Q: What does r2SCAN+rVV10 give for Tl2CdGeTe4 [I-42m]?
A: The density is 7.24 g/cm³, the energy above competing phases is -14 meV/atom and the cohesive energy is 2.84 eV/atom.

Task: estimate the r²SCAN result for Zr2Ni3Si4 [Cmce].
Answer: density 6.42 g/cm³, energy above competing phases 9 meV/atom, cohesive energy 5.70 eV/atom and states at Fermi level 0.35 per eV per atom

Task: estimate the r²SCAN result for LiAl(TeO₃)₂ [P3m1].
Answer: density 4.84 g/cm³, energy above competing phases 22 meV/atom and cohesive energy 4.50 eV/atom

Q: What does r2SCAN+rVV10 give for ordered Ba₀.₇₅Ca₀.₂₅Br₂ [P4̄3m]?
A: The density is 4.20 g/cm³ and the cohesive energy is 4.17 eV/atom.